First-principles data

Formula  Symmetry  Theory  DOS within ~0.4 eV of E<sub>F</sub> [states/eV per atom]
Au<sub>4</sub>Ag<sub>2</sub>Sn<sub>3</sub>  #12  HSE06 hybrid DFT  0.260